We ran DD-PBE0 on HSE06 geometries on Ga on Si's site next to Ga on Si's site in diamond cubic Si in Fd-3m (charge -1, spin 1/2, about D3d symmetry, nucleus: Si with 4 Si at 2.34 to 2.36 Å, 3.88 Å from the atom with the most spin, mean of 12 alike) (remark: the isotropic part lacks core polarization) and found that its isotropic ²⁹Si hyperfine coupling a is 0.91 MHz and its axial ²⁹Si hyperfine coupling b (A∥ = a + 2b) is 0.17 MHz. When interstitial B in zinc-blende SiGe in F-43m (an ordered alloy, charge +1, C3v symmetry) is calculated with RPBE at r²SCAN's lattice (remark: the structure may be metastable in r2SCAN; further local modes may be missing), the bond length B-Si (at the defect, 64-site cell, one k-point) is 2.042 Å. We ran r²SCAN+rVV10 on a (001) SrTiO3/BaZrO3 perovskite SL (alternating 2 and 2 cation planes, zero stress, space group Pc) (remark: not checked against measurements) and found that its share of O in the valence band edge is 0.98, its share of Ti in the conduction band edge is 0.83 and its share of O in the conduction band edge is 0.13. When the reactant complex of the gas-phase protolysis MoH2Cp2 + HI → MoH2CpI + CpH (singlet state) is calculated with PW6B95-D3(BJ)//ωB97X-D3(BJ) (remark: not checked against measurements), the enthalpy at 298 K relative to the separated reactants is -31.6 kJ/mol. We ran transition-state theory on r²SCAN+rVV10 (no better than guessing on published processes) on the initial uptake of bis(ethylcyclopentadienyl)ruthenium after the inhibitor butanal (100 Pa; a layer with a one-molecule gap in each cell wherever it stays) on bare Ru(0001) versus methylated amorphous SiO2 (a model of SiOCH), with 2.8 Si-CH3 and 1.4 OH per nm² (precursor at 10 Pa) (remark: this method missed its lab check on sticking probabilities; first steps on ideal surfaces, not a film's selectivity; one patch of a glass that a learned potential made; the slab may have a lower form; this approach missed its lab check on selectivity; uptake on Ru(0001) may be too high; uptake on SiOCH may be too high) and found that its log10 of the uptake rate on Ru(0001) over that on SiOCH (250 °C) is 18.6 and its log10 of the uptake rate on Ru(0001) over that on SiOCH (350 °C) is 15.6. We ran harmonic transition-state theory on RPBE//rev-vdW-DF2 on dissociation of adsorbed SiF2N(CH3)2 into SiFN(CH3)2* and F* on Si-terminated t-WSi2(112) (tetragonal) and found that its log10 of the forward rate constant in s⁻¹ (200 °C) is 6.5, its log10 of the forward rate constant in s⁻¹ (300 °C) is 7.6 and its log10 of the forward rate constant in s⁻¹ (400 °C) is 8.4. When Si_La in hexagonal lanthanum sesquioxide in #164 (charge -1, atom: O with 1 Si at 1.82 Å and 5 La at 2.59 to 2.97 Å, 1.8 Å from the defect) is calculated with r2SCAN, the Bader charge of O (ground state) is -1.55 e and the change in the Bader charge of O (from the perfect crystal) is -0.11 e. We ran HSE06 ΔSCF on a Si atom (bonded to 4 Si at 2.31 to 2.39 Å; 1.4 Å into the Si from the interface) in a stack of (111)Si/Si3N4 structure (remark: atoms' shifts narrowly missed their lab check; one small model of the interface; the frozen core made Si's shifts 12% too large in test molecules) and found that its core-level Si 2p binding-energy shift (relative to the mean line inside the Si) is -0.15 eV. When the breaking of the Si–O bond by an aqueous F⁻ ion in a SiF3-OSi(NH2)3 cluster representing silicon oxynitride (plus 3 explicit H2O, etchant conc. 1 M, proceeding associatively on a path other than the lowest found) is calculated with r²SCAN-D4/SMD//B3LYP-D4 (remark: this method missed its lab check; rough, as a constrained structure stands in for a saddle), the Gibbs energy barrier at 25 °C (largest rise from the reactants or any minimum reached first) is 47.2 kJ/mol. We ran HSE06-D3(BJ)//r²SCAN+rVV10 on the reaction N-H* + SiH3(NiPr2) → N-SiH2(NiPr2)* + H2 (first ligand exchange) on β-Si3N4(0001) with 6.0 NH2 and 6.0 NH per nm² (1.50 nm² cell) (remark: r2SCAN+rVV10 missed its lab check on barriers; a higher saddle may lie on the way) and found that its activation barrier (from the adsorbed state) is 1.42 eV, its transition-state energy (relative to the separated reactants) is 0.80 eV, its reverse barrier (from the adsorbed products) is 1.89 eV and its overall barrier (largest rise from any state to a later one, desorption included) is 1.42 eV. We ran B2GP-PLYP-D3(BJ)//ωB97X-D3(BJ) on the gas-phase dissociation GaF3(C2H4) → GaF2(C2H4) + F (remark: not checked against measurements) and found that its bond dissociation energy at 0 K is 5.28 eV. We ran RPBE//r²SCAN+rVV10 on the reaction Ru(EtCp)2 → C14H17Ru* + H* (by C-H scission; Ru(EtCp)2 = bis(ethylcyclopentadienyl)ruthenium) on clean Cu(111) surface (0.88 nm² surface unit cell) (remark: r2SCAN+rVV10 missed its lab check on barriers; crowded by its periodic images) and found that its activation barrier (from the adsorbed state) is 1.83 eV and its transition-state energy (relative to the separated reactants) is 2.36 eV. When the reaction HfCp(NMe2)3 → Hf(C5H5)(NMe2)2* + NMe2* (HfCp(NMe2)3 = (cyclopentadienyl)tris(dimethylamido)hafnium) on (0001) surface of ruthenium with all fcc hollow sites occupied by hydrogen atoms (1.01 nm² surface unit cell) is calculated with optB88-vdW//r²SCAN+rVV10 (remark: r2SCAN+rVV10 missed its lab check on barriers; a lower path may exist; a lower, reacted state exists; crowded by its periodic images), the activation barrier (from the adsorbed state) is 2.06 eV. When Ag(111)-supported Rh3 cluster (without surface reaction) is calculated with r²SCAN+rVV10 (remark: this method missed its lab check), the energy of the heaped or upright form less the flat-lying form is 1.61 eV. When the gas-phase abstraction reaction of TaBr5 with CH3 to give TaBr4 and CH3Br is calculated with ωB97M-V//ωB97X-D3(BJ), the Eckart tunneling factor at the highest transition state (100 °C) is 1.1, the Eckart tunneling factor at the highest transition state (200 °C) is 1.1, the Eckart tunneling factor at the highest transition state (300 °C) is 1.1 and the Eckart tunneling factor at the highest transition state (400 °C) is 1. When the isolated neutral Na–La diatomic system (lowest-energy spin-unrestricted solution found) is calculated with scalar-relativistic Hartree-Fock (remark: unlike r2SCAN's), the net number of unpaired spins (0.5 Å apart) is 4, the net number of unpaired spins (1.4 Å apart) is 4, the net number of unpaired spins (1.5 Å apart) is 4, the net number of unpaired spins (1.6 Å apart) is 4 and the net number of unpaired spins (1.8 Å apart) is 4. When the band of the Si-O stretch of OH bonded to Si (mixed with the motion of the slab's own bonds; the higher in wavenumber of 2 such; one mode per cell) at the reacting site after the step O-H* + Hf(MeCp)2Me(OMe) → O-Hf(MeCp)2(OMe)* + CH4 on alpha-cristobalite SiO2 (101) surface carrying 4.9 × 10¹⁴ single silanols/cm² (1.6 nm² supercell) is calculated with r²SCAN+rVV10 (remark: not checked against measurements; the product may have lower forms), the infrared intensity (per cell, field normal to the surface) is 11 km/mol. When the hcp Ru(0001) / 4 atomic planes of bcc Ta(110) / fcc Rh(111) junction (stacking sequence from the bottom, 11:9:11 surface-cell match, coherency strain at most 0.3%, relative azimuthal rotation of close-packed rows between neighbours 5° then 5°) is calculated with RPBE (remark: the same calculation in r2SCAN missed its lab check; an idealized interface), the work of adhesion (between the lower Ru and the Ta) is 4.60 J/m² and the work of adhesion (between the Ta and the upper Rh) is 4.79 J/m². When HCO* → CH* + O* over Ir(111) with a CH precoverage of 5.8 per nm² (1.03 nm² surface supercell) is calculated with r²SCAN+rVV10//rev-vdW-DF2 (remark: the same calculation in rev-vdW-DF2 missed its lab check on clean surfaces' barriers; the barrier may be too high, as the path starts above the reactants' lowest state), the activation barrier from the adsorbed reactant is 1.95 eV, the reverse activation barrier from the separately adsorbed products is 1.70 eV and the energy of the transition state less that on the clean surface, both relative to the gas is 0.79 eV. When the reaction InMe3 → C3H8In* + H* (by C-H scission, with the H going to the surface's N; InMe3 = trimethylindium) on bare TiN(100) slab (1.16 nm² surface unit cell) is calculated with optB88-vdW//r²SCAN+rVV10 (remark: r2SCAN+rVV10 missed its lab check on barriers), the activation barrier (from the adsorbed state) is 1.31 eV and the transition-state energy (relative to the separated reactants) is 0.04 eV. We ran harmonic transition-state theory on optB88-vdW//rev-vdW-DF2 on the reaction SiCl2F* → SiCl2* + F* on Si-terminated TaSi2(10-12) (remark: the same calculation in rev-vdW-DF2 missed its lab check on barriers; the saddle has no imaginary mode on a rigid slab; a lower minimum than the products' lies just after the saddle) and found that its log10 of the backward rate constant in s⁻¹ (300 °C, per site at unit coverages) is 12.0. When Zn interstitial migration in 3C-carborundum in #216 (path: the lowest for long-range travel, charge +2) is calculated with r2SCAN (remark: not checked against measurements), the lowest principal value of the saddle's elastic dipole less the ground state's orientation average (positive if it expands the crystal) is -7.0 eV, the middle principal value of the saddle's elastic dipole less the ground state's orientation average (positive if it expands the crystal) is 6.2 eV and the highest principal value of the saddle's elastic dipole less the ground state's orientation average (positive if it expands the crystal) is 6.2 eV. When HCp adsorbed on the tungsten (110) surface is calculated with RPBE//rev-vdW-DF2 (remark: the same calculation in rev-vdW-DF2 missed its lab check on binding energies), the harmonic free energy of adsorption at 10 Pa (200 °C) is 0.09 eV, the harmonic free energy of adsorption at 10 Pa (300 °C) is 0.37 eV and the harmonic free energy of adsorption at 10 Pa (400 °C) is 0.65 eV. We ran ωB97M-V/SMD//B3LYP-D4 on the formation of Zr(OH)3(OOH) and Zr(OH)3(NH2) from H2O2 and Zr(OH)3(NHZr(OH)3) in an aqueous medium (1 M undissociated species in pure water, implicit solvent only) (remark: checked against only a few measurements) and found that its Gibbs energy of reaction at 25 °C is -77.3 kJ/mol and its electronic energy of reaction is -69.0 kJ/mol.